Simulation summary

Na2MgSnTe4 [I-4] was studied in DFT-HSE06, where its calculated E_g^dir equals 2.16 eV and its bandgap calculated with spin–orbit coupling (SOC) equals 1.79 eV.

MgGa2SiN4 [I-42m] was studied in DFT-HSE06, where its calculated E_g^dir equals 4.39 eV, its density ρ equals 4.71 g/cm^3 and its signed distance to the hull of all other phases (positive above) equals 30 meV/atom.

B2 C2 Yb1 [Pbcn] was studied in DFT-HSE06, where its calculated E_g^dir equals 0.30 eV.

Br1 I1 Li2 [R-3m] was studied in r2SCAN+D4, where its calculated E_g^dir equals 4.40 eV.

Within DFT-HSE06, Be1 P2 Si1 [P-4m2] is found to have a calculated E_g^dir of 1.71 eV.

Within DFT-HSE06, sodium copper gallium phosphide (Na2CuGaP2) [Pmmn] is found to have a calculated E_g^dir of 0.87 eV.

tetragonal germanium disulfide [I-42d] was studied in DFT-HSE06, where its calculated E_g^dir equals 3.83 eV.

Within DFT-r2SCAN, Ge2 Li1 N3 [Cmc2_1] is found to have a calculated E_g^dir of 2.00 eV.

barium lead fluoride (BaPb2F6) [Immm] was studied in DFT-HSE06, where its calculated E_g^dir equals 6.31 eV, its bandgap calculated with spin–orbit coupling (SOC) equals 5.48 eV, its density ρ equals 6.70 g/cm^3 and its signed distance to the hull of all other phases (positive above) equals 3 meV/atom.

AcBiO2Se [Cm] was studied in r2SCANh, where its calculated E_g^dir equals 2.81 eV and its density ρ equals 8.51 g/cm^3.

B3 K1 Mg4 O9 [P2/c] was studied in DFT-HSE06, where its calculated E_g^dir equals 5.29 eV.

CsHfO(BO3) [P-62m] was studied in DFT-r2SCAN, where its calculated E_g^dir equals 4.86 eV.

Within r2SCAN+rVV10, I2 Nb4 O9 [Imm2] is found to have a calculated E_g^dir of 1.17 eV.

As2 Ge2 Mg1 S2 [P-3m1] was studied in r2SCAN+rVV10, where its calculated E_g^dir equals 1.44 eV.

Within DFT-HSE06, ScOBr [Pmmn] is found to have a calculated E_g^dir of 4.89 eV.

Within r2SCAN+rVV10, magnesium orthoborate (Mg3(BO3)2) [R-3c] is found to have a calculated E_g^dir of 4.97 eV.